{"formula": "amorphous In-Zn-O with In:Zn = 1:5", "case": "O atom (of a hydroxyl; neighbours Zn at 1.94 Å (which has 4 O), Zn at 1.97 Å (4 O), Zn at 2.40 Å (4 O); H at 1.014 Å; 1.01 Å from the defect) at interstitial H (charge +1; as a hydroxyl; nearest metals Zn at 2.3 Å, Zn at 2.4 Å, Zn at 2.5 Å, Zn at 2.6 Å and Zn at 3.1 Å), 1 eV broadening, energy scale calibrated to ZnO's measured peak", "xc": "r2SCAN with half a core hole", "remark": "not checked against measurements; a learned potential made the glass", "O K-edge XAS peak cross-section (1st of 2 peaks) [Mb]": 0.84, "peak absorption cross section at the oxygen K edge (2nd peak out of 2) [Mb]": 1.25}
{"formula": "amorphous In-Ga-Zn oxide (In:Ga:Zn = 3:2:1)", "case": "O atom (neighbours Ga at 1.82 Å (which has 5 O), Zn at 1.91 Å (4 O), Zn at 1.93 Å (5 O)), defect-free, quenched sample 4, 1 eV broadening, energy scale calibrated to ZnO's measured peak", "xc": "r2SCAN with half a core hole", "remark": "not checked against measurements; a learned potential made the glass", "O K-edge XAS peak cross-section (1st of 3 peaks) [Mb]": 1.26, "peak absorption cross section at the oxygen K edge (2nd peak out of 3) [Mb]": 0.87, "σ_abs at the 3rd of 3 O K-edge peaks [Mb]": 0.45}
{"formula": "amorphous In-Zn oxide (In:Zn = 2:1)", "case": "O atom (neighbours In at 2.17 Å (which has 6 O), In at 2.20 Å (3 O), In at 2.23 Å (6 O), In at 2.34 Å (6 O); 3.5 Å from the defect) at an O vacancy (charge 0; the missing O was bonded to 3 In; nearest metals In at 1.7 Å, In at 1.8 Å, In at 2.8 Å, In at 3.3 Å and In at 3.7 Å), 1 eV broadening, energy scale calibrated to ZnO's measured peak", "xc": "LAK with a full core hole on r2SCAN geometries", "remark": "not checked against measurements; a learned potential made the glass", "O K-edge XAS peak cross-section (1st of 3 peaks) [Mb]": 0.77, "peak absorption cross section at the oxygen K edge (2nd peak out of 3) [Mb]": 0.88, "σ_abs at the 3rd of 3 O K-edge peaks [Mb]": 0.77}
{"formula": "amorphous Ga-Zn-O with Ga:Zn = 2:1", "case": "O atom (neighbours Ga at 1.86 Å (which has 4 O), Zn at 2.03 Å (4 O), Zn at 2.05 Å (4 O), Zn at 2.11 Å (5 O)), defect-free, quenched sample 5, 1 eV broadening, energy scale calibrated to ZnO's measured peak", "xc": "r2SCAN with half a core hole", "remark": "not checked against measurements; a learned potential made the glass", "O K-edge XAS peak cross-section (1st of 2 peaks) [Mb]": 1.42, "peak absorption cross section at the oxygen K edge (2nd peak out of 2) [Mb]": 0.90}
{"formula": "amorphous InGaZnO4 of low density (4.75 g/cm³)", "case": "O atom (neighbours Ga at 1.99 Å (which has 5 O), Ga at 2.00 Å (5 O), In at 2.22 Å (5 O), In at 2.27 Å (6 O)), defect-free, quenched sample 5, 1 eV broadening, energy scale calibrated to ZnO's measured peak", "xc": "LAK with a full core hole on r2SCAN geometries", "remark": "not checked against measurements; a learned potential made the glass", "O K-edge XAS peak cross-section (1st of 3 peaks) [Mb]": 1.09, "peak absorption cross section at the oxygen K edge (2nd peak out of 3) [Mb]": 0.75, "σ_abs at the 3rd of 3 O K-edge peaks [Mb]": 0.89}
{"formula": "amorphous In-Ga-O with In:Ga = 1:5", "case": "O atom (of a hydroxyl; neighbours Ga at 1.86 Å (which has 5 O), In at 2.26 Å (6 O); H at 0.982 Å; 0.98 Å from the defect) at interstitial H (charge +1; as a hydroxyl; nearest metals Ga at 2.3 Å, Ga at 2.5 Å, Ga at 2.7 Å, In at 2.9 Å and In at 3.1 Å), 1 eV broadening, energy scale calibrated to ZnO's measured peak", "xc": "r2SCAN with half a core hole", "remark": "not checked against measurements; a learned potential made the glass", "X-ray absorption cross section at the single peak of the oxygen K edge [Mb]": 1.36}
{"formula": "amorphous In-Zn-O with In:Zn = 5:1", "case": "O atom (neighbours In at 2.14 Å (which has 6 O), In at 2.15 Å (7 O), In at 2.19 Å (6 O), In at 2.26 Å (5 O)), defect-free, quenched sample 6, 1 eV broadening, energy scale calibrated to ZnO's measured peak", "xc": "LAK with a full core hole on r2SCAN geometries", "remark": "not checked against measurements; a learned potential made the glass", "O K-edge XAS peak cross-section (1st of 2 peaks) [Mb]": 1.16, "peak absorption cross section at the oxygen K edge (2nd peak out of 2) [Mb]": 0.92}
{"formula": "amorphous mixed oxide of indium, gallium and zinc in the atomic proportions 3:1:2", "case": "O atom (neighbours Ga at 1.93 Å (which has 4 O), Zn at 1.98 Å (4 O), In at 2.27 Å (5 O), In at 2.31 Å (6 O); 2.77 Å from the defect) at an O vacancy (charge +2; the missing O was bonded to 2 In, 1 Ga and 1 Zn; nearest metals In at 1.9 Å, Ga at 2.0 Å, In at 2.6 Å, In at 2.9 Å and Zn at 3.2 Å), 1 eV broadening, energy scale calibrated to ZnO's measured peak", "xc": "r2SCAN with a full core hole", "remark": "not checked against measurements; a learned potential made the glass; includes a lasting rearrangement of the glass", "X-ray absorption cross section at the single peak of the oxygen K edge [Mb]": 1.08}